Crystal & Symmetry & Case & Theory & Remark & Static dielectric constant & measured \\
\hline
cristobalite-type BPO4 & I-4 & -3% biaxial strain in the (001) plane, other dimensions held & PBE & - & 5.0 & - \\
GeSi2N4 & Pm & at 5 GPa & PBE & - & 8.8 & - \\
Mg3Se4Zn & Cmmm, No. 65 & - & PBEsol & doubtful & 28.6 & - \\
O9Pb3Ti2Zr & Pmm2, No. 25 & - & PBEsol & - & 108.6 & - \\
BiNaO3 & R3c, No. 161 & relaxed from R3c & PBEsol & doubtful & 18.5 & - \\
rhombohedral BaTiO3 & R3m & - & PBEsol & - & 48.8 & static permittivity 500 (trigonal perovskite, 173 to 203 K, approximate, below 100 MHz) \\
ScH3O3 & P63 & on the lattice of YH3O3 & PBEsol & - & 28.2 & - \\
F2Hg & Fm-3m, No. 225 & under an applied pressure of 10 GPa & PBE+D3(BJ) & doubtful & 9.0 & - \\
AlGaO3 & R3c, No. 161 & +1% (11-20) biaxial strain & PBEsol & - & 13.0 & - \\
wurtzite AlN & P63mc & +1% uniaxial strain along [1-100], other dimensions held & PBEsol & - & 8.7 & unstrained AlN (wurtzite, P63mc): static permittivity 8.5 (approximate) \\
cubic perovskite RbZnF3 & Pm-3m & +2% biaxial strain in the (110) plane & PBE & - & 10.1 & - \\
F2HIn & P4/mmm, No. 123 & +3% (001) biaxial strain & PBE & - & 11.5 & - \\
alpha-N4Si3 & - & - & PBE & - & 8.2 & static permittivity 7.68 (α, CVD, at 35 GHz, density 3.15 g/cm3) \\
wurtzite AlAs & P6_3mc, No. 186 & +1.5% strain along the [1-100] axis, no transverse cell relaxation & LDA & - & 11.6 & unstrained AlAs (zincblende, F-43m): static permittivity 10 \\
Ca2N3V & C2/c, No. 15 & under an applied pressure of 4 GPa & PBEsol & - & 16.4 & - \\
CdMgTe2 & P3m1, No. 156 & - & PBEsol & doubtful & 9.4 & - \\
HfO6SnSr2 & I4/m, No. 87 & - & PBE & - & 26.1 & - \\
4H-CSi & - & - & LDA & - & 10.5 & static permittivity 9.66 (4H, 300 K) \\
fluorite O2Th & - & - & r2SCAN+D3(BJ)-ATM & - & 20.2 & static permittivity 18.9 (298 K) \\
pyrite-type MgTe2 & Pa-3, No. 205 & - & PBEsol & doubtful & 14.7 & - \\
CCaN2 & R-3m, No. 166 & - & PBE & - & 8.4 & - \\
hexagonal CdS & - & -2.4% uniaxial strain parallel to [11-20] & LDA & doubtful & 9.6 & unstrained CdS (hexagonal, P63mc): static permittivity 8.9 (single crystal) \\
AlGaN2 & P3m1, No. 156 & - & PBEsol & - & 9.4 & - \\
WS2 & P63/mmc & -1% biaxial strain in the (0001) plane & PBE+D3(BJ) & - & 11.6 & - \\
CCuNSe & R3m, No. 160 & - & PBEsol & - & 5.9 & - \\
Be2CdHgS4 & P3m1, No. 156 & +1.5% strain along the [0001] axis, no transverse cell relaxation & PBEsol & doubtful & 12.1 & - \\
AlBP2 & P-4m2, No. 115 & - & PBE & doubtful & 11.0 & - \\
Li2O & Fm-3m & -0.8% biaxial strain in the (111) plane & PBEsol & - & 7.1 & unstrained Li2O (Fm-3m): static permittivity 6 (at 7-15 GHz, before irradiation, microwave cavity perturbation) \\
Al8As7P & Pmm2, No. 25 & - & PBEsol & - & 11.5 & - \\
Cd2MgSSe2 & I-4m2, No. 119 & - & PBE & doubtful & 9.5 & - \\
BrCl2Li3 & P-6m2, No. 187 & - & PBE & - & 23.0 & - \\
CsF2Na & R-3m, No. 166 & +1.5% (0001) biaxial strain & PBE & - & 14.2 & - \\